DFT-r2SCAN run on tetragonal B4 Ir4 Tb1 [#86] finished: ρλ figure of merit along the worst transport axis = 52.3 ×10⁻¹⁶ Ω m²
DFT-r2SCAN run on hexagonal Al4 Co1 U1 [#189] finished: DOS at the Fermi level (SOC included) = 0.45 per eV per atom